DFT results

Crystal, Space group, System, Method, Longest Li bond length in the first coordination shell [angstrom], Mean ε_trans [%]
LiCuZnHfS4, P222, -2% uniaxial strain along [010], HSE, 2.392, 0.711